Calculated properties

otherwise clean Si(001)-2×1, strained by +1.5% in its plane, reaction SiH2* → SiH* + H* (decomposition of an adsorbed fragment; the group's H moves to a surface Si atom that is two bonds from its site) bridging the two atoms of one dimer (Si and Si), 2.44 nm² cell
functional: transition-state theory on rev-vdW-DF2//r2SCAN+rVV10
remark: r2SCAN+rVV10 missed its lab check on barriers; the path was followed in a higher electronic state
log10 of the rate constant in s⁻¹ at 400 °C: 5.9
log10 of the rate constant in s⁻¹ at 600 °C: 7.5
log10 of the rate constant in s⁻¹ at 800 °C: 8.5
log10 of the rate constant in s⁻¹ at 1000 °C: 9.3

dissociation of adsorbed CH3CH2OH into adsorbed CH2CH2OH and H on O-precovered Mo(110) (10.7 O atoms per nm²), periodic surface cell of 1.12 square nanometres
functional: optB88-vdW//rev-vdW-DF2
remark: the same calculation in rev-vdW-DF2 missed its lab check on clean surfaces' barriers; the layer has a lower arrangement that the search missed; the layer rearranges into a higher form than its reference, and a lower one may exist; any barrier to entering the layer is left out
energy of the activated complex relative to the reactant in the gas phase: -0.11 eV

gaseous SnCl3(dmae), name: trichloro(2-dimethylaminoethoxo)tin
functional: G0W0@ωB97X-D3(BJ)//ωB97X-D3(BJ)
remark: not checked against measurements
electron binding energy of occupied level 26, numbered downward from the highest with degenerate levels taken together: 25.1 eV
electron binding energy of occupied level 27, numbered downward from the highest with degenerate levels taken together: 29.9 eV
electron binding energy of occupied level 28, numbered downward from the highest with degenerate levels taken together: 30.9 eV

C(100)-(2×1):H diamond with one H per dimer C, etch step (*C)2(*CH)CH + CH3(g) → (*C)2(*CH)C• + CH4(g) (CH3• taking H), lateral cell size: 1.01 nm²
functional: HSE06-D3(BJ)//r2SCAN+rVV10 with a CCSD(T) cluster correction
remark: not checked against measurements
pre-reaction adsorption energy (negative = favorable): -0.11 eV
net energy change from isolated reactants to isolated products: 0.00 eV
relative energy of the adsorbed product state (separated reactants = 0): -0.14 eV
desorption energy of the gas-phase product: 0.14 eV

EtOH adsorbed on bare α-Al2O3(1-102), molecular adsorbate, areal density 0.82 nm⁻²
functional: rev-vdW-DF2//r2SCAN+rVV10
adsorption energy, defined as E(adsorbate/surface) − E(surface) − E(free adsorbate): -1.76 eV

ordered In0.125Al0.875N [Cm], substitutional rhenium on the aluminum site, ordered-alloy cell, site 4b, N coordination number 4, mean interatomic distance to these N atoms 1.90 Å
functional: DD-RSH-CAM
minimum Re–N interatomic distance in charge state +4: 1.79 angstrom
displacement of Re from the lattice site in charge state +4: 0.04 angstrom
minimum Re–N interatomic distance in charge state +3: 1.84 angstrom
displacement of Re from the lattice site in charge state +3: 0.06 angstrom
minimum Re–N interatomic distance in charge state +2: 1.92 angstrom
displacement of Re from the lattice site in charge state +2: 0.10 angstrom

O diffusion along the coincidence interface of Mo(110) with N-terminated wurtzite AlN(000-1), near-coincidence 6:5 cell, rotated through 19.5°, AlN layer under 1.4% and -0.6% in-plane strain
functional: DFT (PBEsol)
remark: the same calculation in r2SCAN missed its lab check; an idealized interface
ΔE_seg (reference: most stable solute site in bulk Mo, negative = segregation favored): -2.29 eV

Int2 (Si(OH)3-OSiH3 + H3PO4, Si–O cleavage, SiO2 cluster model, aq.), 1 further explicit water, etchant at 1 mol/L, associative path; at this point: adduct
functional: B3LYP-D4/C-PCM
length of the Si–O bond to the leaving group: 1.914 angstrom

amorphous In-Ga-Zn-O (In:Ga:Zn = 2:3:1), O atom (bonded to 1 In, 2 Ga and 1 Zn at 1.90 to 2.47 Å), defect-free, melt-quenched sample 8
functional: HSE06 on r2SCAN geometries
remark: such values missed their lab check; a learned potential made the glass
nuclear quadrupole coupling constant C_Q of ¹⁷O: 6.28 MHz

a Si vacancy with added 4 H near the interface of HfO2 on Si(001), 3.1 Å into the Si from interface 1, the upper (001) face of Si against HfO2
functional: hybrid DFT (HSE06)
remark: one site in one model
total spin magnetisation in charge state 0: 0.00 μB

Bi_5 on hydroxylated monoclinic HfO2(-111), terminal OH density 2.3 nm⁻², bridging OH density 2.3 nm⁻², energetically best mounded or standing shape
functional: r2SCAN+rVV10
shortest Bi-Bi distance in the cluster: 2.96 angstrom
shortest distance to a surface H atom: 2.93 angstrom
qB(cluster): 0.20 e
μ_spin(cluster), Hirshfeld: 0.7 μB
cluster–substrate binding energy excluding the relaxation of the detached cluster (positive = bound): 1.26 eV

amorphous Si40O70 (SiOₓ, x = 1.75), reaction Si-O + HBr → Si-Br + H-O of one molecule with one Si-O bond, attack on Si bonded to 4 O, cleaving one typical 1.62 Å bond to O that bridges 2 Si at 127°
functional: r2SCAN+rVV10
remark: barely checked against measurements; the glass is a bond-switching model; probably about 0.2 eV too low, to judge by coupled cluster on molecules; the attacked bond doesn't fully break
transition-state energy relative to the gas-phase molecule and pristine glass: 1.63 eV
energy barrier relative to the most stable pre-reaction complex at the bond: 1.78 eV

β-Si3N4 [P63/m], titanium-carbon pair (Ti_Si–C_Si), charge -3, spin 1/2, about C1 symmetry, nucleus: Si with 4 N at 1.70 to 1.76 Å, 2.95 Å from the atom with the most spin
functional: hybrid DFT (HSE06)
site spin magnetisation (Voronoi-cell integration): 0.002 electrons
l = 0 projected spin population in the atom's PAW sphere: 0.001 electrons
p-orbital spin population in the atom's PAW sphere: 0.001 electrons

H2 adsorbed on Si-terminated NiSi2(111) precovered with 13.0 Ni per nm², 1.15 nm² cell
functional: r2SCAN+rVV10//rev-vdW-DF2
remark: the same calculation in rev-vdW-DF2 missed its lab check on clean surfaces; it binds differently on the clean surface
ΔE_ads relative to the clean surface (positive = weaker adsorption): -0.66 eV

ZnGaInO4 [P2/m], hydrogen-vacancy pair (H_i–Vac_Zn), ordered cation arrangement, net magnetization 1 μB (q = 0), 0 μB (q = -1)
functional: HSE06 + one-dimensional multiphonon theory
remark: one charge is never the lowest (negative U); the carrier changes its orbital on the way; from an extrapolated curve; other routes probably dominate; such values missed their lab check badly, and real capture can be far faster
direct non-radiative multiphonon capture cross-section for holes at 150 K, defect initially in charge state -1: 6.1e-15 cm²

the gas-phase protolysis WO2Cl2 + CH3CH(CH3)OH → WO2(CH3CH(CH3)O)Cl + HCl
functional: r2SCAN-D4//ωB97X-D3(BJ)
remark: the same calculation in ωB97M-V missed its lab check on activation energies
ΔH‡(298 K) relative to separated reactants on the singlet surface: -1.7 kJ mol⁻¹

amorphous In-Ga oxide (In:Ga = 1:1), Ga atom (bonded to 4 O; to 5 O without the defect; 2.39 Å from the defect) at an O vacancy holding one H (charge +1; as H on metal; the missing O was bonded to 2 In and 2 Ga; nearest metals Ga at 2.1 Å, In at 2.2 Å, Ga at 2.4 Å, In at 2.9 Å and In at 3.4 Å)
functional: HSE06 on r2SCAN geometries
remark: such values missed their lab check; a learned potential made the glass; the structure isn't a minimum in HSE06
C_Q(⁷¹Ga): 13.7 MHz

CHCN adsorbed on Al/Ru-terminated RuAl(110)
functional: rev-vdW-DF2
Bader charge on the adsorbate (net): -1.35 e
ΔWF on adsorption, 1.01 nm² per adsorbate: -0.09 eV
upper end of the adsorbate's harmonic vibrational spectrum: 2980 cm^-1

an N vacancy with added H near the interface of Al2O3 on Al0.25Ga0.75N(0001), 1.5 Å into the Al0.25Ga0.75N from interface 1, the Ga face, (0001), of Al0.25Ga0.75N against Al2O3
functional: hybrid DFT (HSE06)
remark: one site in one model; the passivant doesn't stay bonded at the defect; its depth differs with its charge
total spin magnetisation in charge state +4: 0.00 μB
shortest bond distance from the H atom, to a neighbouring O, charge state +4: 0.994 angstrom
atomic charge of H in the intrinsic atomic orbital basis, charge state +4: 0.37 e

amorphous In-Ga oxide (In:Ga = 1:2), O atom (bonded to 1 In and 2 Ga; 2.59 Å from the defect) at an O vacancy with one H 3.6 Å away (charge -1; as H on metal; the missing O was bonded to 1 In and 2 Ga; the metals nearest to the vacant site are In at 1.5 Å, Ga at 1.7 Å, In at 2.5 Å, Ga at 3.0 Å and Ga at 3.3 Å)
functional: HSE06 on r2SCAN geometries
remark: such values missed their lab check; a learned potential made the glass; metals trap two of the electrons, and in HSE06 such forms are almost never as stable as charge +1; the sign means little, as η is near 1
nuclear quadrupole coupling constant C_Q of ¹⁷O: 4.04 MHz

Ca/O co-doped Al0.75Sc0.25N (4.17% Ca on metal sites, 4.17% O on anion sites) constrained to the flat-layered hexagonal geometry, σ = 0, single SQS configuration, Al34Sc12Ca2N46O2
functional: r2SCAN+rVV10
Q_Bader(Al), mean: 2.51 e
Q_Bader(Sc), mean: 1.88 e
Q_Bader(Ca), mean: 1.41 e
Q_Bader(N), mean: -2.33 e
Q_Bader(O), mean: -1.68 e

Ir(100) slab with a CH3 adsorbate layer, periodic surface cell of 1.19 square nanometres
functional: r2SCAN+rVV10//rev-vdW-DF2
remark: at best metastable in rev-vdW-DF2; a forced packing, past saturation
average adsorption energy per adsorbate at a coverage of 13.4 nm⁻² (negative if bound): -1.21 eV

the aqueous cleavage of the Sn-N bond of SnF3-NHSn(OH)3 (a cluster model of the oxidised surface of a nitride of Sn) by HF, 3 further explicit waters, etchant at 1 mol/L, a path on which the metal first binds the new group
functional: ωB97M-V/SMD//B3LYP-D4
remark: this method missed its lab check; the change with temperature is unreliable; rough, as its top isn't a saddle; the metal has fewer neighbors than in many solids, so may react far more easily than its film; the metal may hold too few waters; ωB97M-V's barriers on metals are below measured ones; forms with a further bridge, which can be much lower, were left out
ΔG‡ at 80 °C (maximum rise in G from the reactants or any prior minimum): 95.2 kJ mol⁻¹
log10 of the reaction rate per bond in 1/s from the Eyring equation at 80 °C with 1 M etchant: -1.2

clean Pt(111), C atom (bonded to H, O and 2 C) of intact adsorbed iPrOH, adsorbed at an areal density of 0.94/nm²
functional: r2SCAN+rVV10
d_C-H: 1.11 angstrom
d_C-O: 1.47 angstrom
interatomic distance between bonded C atoms: 1.51 angstrom
perpendicular height above the outermost heavy atom of the adsorbate-free substrate: 3.0 angstrom